Compound  Space group  Functional  V/N [Å^3/atom]
monoclinic O<sub>6</sub>OsSr<sub>2</sub>V  C2/m  r2SCAN+U  12